Calculated properties

* Li6TeO6 (R-3): GGA-PBE frequency of the lowest Γ-point optical mode (negative values denote imaginary frequencies) 173.4 cm^-1, mean high-frequency relative permittivity 3.055, n∞ (orientational average) 1.748, birefringence Δn (ne − no) 0.040
* hexagonal Al1 As1 B1 N1 (#187), P = 1.5 GPa: PET-OMAD-S+D3(BJ) (machine-learned potential) frequency of the lowest Γ-point optical mode (negative values denote imaginary frequencies) -154.0 cm^-1
* Cd2SSe (P-4m2), -1.5% biaxial strain in the (001) plane: GGA-PBEsol frequency of the lowest Γ-point optical mode (negative values denote imaginary frequencies) 45.80 cm^-1
* trigonal Ba2 Hf3 O9 Sr1 (#164): SevenNet-l3i5 (machine-learned potential) frequency of the lowest Γ-point optical mode (negative values denote imaginary frequencies) -45.21 cm^-1
* orthorhombic Ta1 W2 (#69), biaxial ε∥ = +2.4%, (001) plane: EAM (force field) frequency of the lowest Γ-point optical mode (negative values denote imaginary frequencies) 88.35 cm^-1
* tetragonal Cr1 Fe1 Ni2 (#99): MACE-MPA-0 (machine-learned potential) frequency of the lowest Γ-point optical mode (negative values denote imaginary frequencies) 126.6 cm^-1
* hexagonal Ge1 Si1 (#186), biaxial ε∥ = -3%, (11-20) plane: GGA-PBEsol frequency of the lowest Γ-point optical mode (negative values denote imaginary frequencies) 45.97 cm^-1
* AuAg2 (P-3m1): DFT-LDA frequency of the lowest Γ-point optical mode (negative values denote imaginary frequencies) 59.87 cm^-1
* monoclinic Co2 Cu1 Ru1 (#12): SevenNet-0 (machine-learned potential) (remark: not the ground state) frequency of the lowest Γ-point optical mode (negative values denote imaginary frequencies) 88.38 cm^-1
* cubic Cd4 S1 Se3 (#215): GGA-PBEsol frequency of the lowest Γ-point optical mode (negative values denote imaginary frequencies) 42.49 cm^-1
* rhombohedral In1 Na1 O2 (#166), lattice fixed to that of AgInO₂: PBE+D4 (remark: doubtful) frequency of the lowest Γ-point optical mode (negative values denote imaginary frequencies) 155.8 cm^-1
* rhombohedral As1 Bi1 Se1 Te2 (#160): PBE+D3(BJ) frequency of the lowest Γ-point optical mode (negative values denote imaginary frequencies) 47.09 cm^-1